DD-PBE0 on HSE06 geometries run on 4H-silicon carbide, Co(Si) center, 4H polytype, charge -1, spin 2, on the hexagonal site of Si, about Cs symmetry, nucleus: C with 3 Si at 1.84 to 1.86 Å and 1 Co at 1.98 Å, 1.98 Å from the atom with the most spin, mean of 3 alike (remark: the ground state is unsure) finished: A_iso(¹³C) = 7.70 MHz, b(¹³C) (where A∥ = a + 2b) = 4.14 MHz, site spin magnetisation (Voronoi-cell integration) = 0.193 electrons
DD-PBE0 on HSE06 geometries run on diamond (carbon), N(C)–V(C) center, charge -2, spin 1/2, about Cs symmetry, nucleus: C with 4 C at 1.51 to 1.56 Å, 1.51 Å from the atom with the most spin, mean of 2 alike finished: A_iso(¹³C) = -8.34 MHz, b(¹³C) (where A∥ = a + 2b) = 1.72 MHz, site spin magnetisation (Voronoi-cell integration) = 0.007 electrons